r2SCAN gives an YSc₂InN₄(110) slab (Imma, no. 74) (film 4.6 angstroms in thickness) a conduction band minimum below the vacuum level of 2.26 eV.
EV93 gives the (110) surface of BaCa3Se4 (P4/mmm) (12.2 Å film) a conduction band minimum below the vacuum level of 1.64 eV.
r²SCAN+D4 predicts that a sheet of In₃GaSe₃S (Pmc2₁, no. 26) (2L) (remark: doubtful) has a conduction band minimum below the vacuum level of 4.45 eV.
r2SCAN predicts that a CsNiCl3-type rubidium cobalt trichloride(112̄0) slab (film 6.9 angstroms in thickness) (remark: doubtful: the run may have ended in a false, metastable or unconverged electronic or spin state) has a conduction band minimum below the vacuum level of 4.83 eV.
r²SCAN+D4 gives a Rb₂TeCl₂Br₄(101) slab (I4/m, no. 87) (film 18.3 angstroms in thickness) a conduction band minimum below the vacuum level of 3.74 eV.
HISS gives a CaAl₂Se₄(100) slab (I422, no. 97) (film 14.9 angstroms in thickness) a conduction band minimum below the vacuum level of 3.01 eV.
r2SCAN predicts that the (11-20) surface of NiAs-type MgSe (P63/mmc) (11.5 Å film) has a conduction band minimum below the vacuum level of 3.29 eV.
HLE16 predicts that a sheet of silver tricyanomethanide (Ima2, no. 46) (layer number N = 1) has a conduction band minimum below the vacuum level of 3.70 eV.
HSE06 gives the (101) surface of AgBiOSe (P4/nmm) (3.7 Å film) a conduction band minimum below the vacuum level of 3.08 eV.
rVV10 predicts that a sheet of Sn₂PtS₄Se₂ (Cm, no. 8) (layer number N = 1) (remark: doubtful) has a conduction band minimum below the vacuum level of 5.13 eV.
HSE12+SOC gives an Al₂AsBi(110) slab (I4̄2d, no. 122) (film 10.6 angstroms in thickness) a conduction band minimum below the vacuum level of 4.08 eV.
HSEsol+SOC predicts that a Cs₂GeF₂Cl₄(100) slab (I4/mmm, no. 139) (film 10.5 angstroms in thickness) has a conduction band minimum below the vacuum level of 3.02 eV.
HSE06 predicts that a CdAlSbS(112̄0) slab (R3m, no. 160) (film 4.3 angstroms in thickness) has a conduction band minimum below the vacuum level of 3.07 eV.
PBEsol predicts that a BaBe₂N₂(101) slab (I4/mcm, no. 140) (film 9.3 angstroms in thickness) has a conduction band minimum below the vacuum level of 1.73 eV.
LDA gives an In₃GaP₄(100) slab (I4̄2m, no. 121) (film 11.5 angstroms in thickness) a conduction band minimum below the vacuum level of 4.22 eV.
LDA predicts that an Ag₃AuSe₂(101̄0) slab (R32, no. 155) (film 6.3 angstroms in thickness) has a conduction band minimum below the vacuum level of 4.67 eV.
r²SCAN+rVV10 predicts that a MgFeF₄(001) slab (C2/c, no. 15) (film 5.3 angstroms in thickness) has a conduction band minimum below the vacuum level of 3.59 eV.
r2SCAN gives a Pb₂Sn₂SeTe₃(010) slab (C2/m, no. 12) (film 8.9 angstroms in thickness) a conduction band minimum below the vacuum level of 3.74 eV.
r2SCAN predicts that the (11-20) surface of InGa3BP5 (R3m) (5.7 Å film) (remark: doubtful: the cells may differ in a second way, such as a distortion that only some of them made, so their differences needn't come from the stated change) has a conduction band minimum below the vacuum level of 4.71 eV.
HSE06 gives a PbSnPo₂(112̄0) slab (R3̄m, no. 166) (film 4.6 angstroms in thickness) a conduction band minimum below the vacuum level of 3.59 eV.
HISS predicts that a Ga₃NAsSb(100) slab (Imm2, no. 44) (film 5.6 angstroms in thickness) has a conduction band minimum below the vacuum level of 4.53 eV.
HSE06 gives a (001) film of Sr₂Sn (with a thickness of about 10 Å) a conduction band minimum below the vacuum level of 2.21 eV.
HSE06 predicts that a sheet of WMo₂S₅Te (remark: doubtful) has a conduction band minimum below the vacuum level of 3.49 eV.
PBEsol gives a Rb₂MgCl₂Br₂(100) slab (I4/mmm, no. 139) (film 7.5 angstroms in thickness) a conduction band minimum below the vacuum level of 1.97 eV.
rVV10 predicts that a Ba₂OsH₆(111) slab (Fm3̄m, no. 225) (film 9.2 angstroms in thickness) has a conduction band minimum below the vacuum level of 1.32 eV.
r2SCAN gives a KIrSe₂(112̄0) slab (R3̄m, no. 166) (film 7.7 angstroms in thickness) a conduction band minimum below the vacuum level of 3.13 eV.
HSE06 predicts that an Al₅NP₃As(010) slab (Imm2, no. 44) (film 5.7 angstroms in thickness) has a conduction band minimum below the vacuum level of 5.00 eV.
PBEsol gives a SrBiBS₄(110) slab (C2/m, no. 12) (film 11.2 angstroms in thickness) a conduction band minimum below the vacuum level of 3.49 eV.
HSE06 predicts that a Cu₂InAlS₂Se₂(100) slab (C2, no. 5) (film 13.8 angstroms in thickness) has a conduction band minimum below the vacuum level of 3.51 eV.
WC predicts that the (100) surface of HPN2 (P212121) (9.3 Å film) has a conduction band minimum below the vacuum level of 3.59 eV.
HISS predicts that a CuFe₂S₃(010) slab (Pnma, no. 62) (film 9.6 angstroms in thickness) (remark: doubtful) has a conduction band minimum below the vacuum level of 5.47 eV.
HISS predicts that a SrAg₂Te₂(101̄1) slab (P3̄m1, no. 164) (film 7.1 angstroms in thickness) has a conduction band minimum below the vacuum level of 2.70 eV.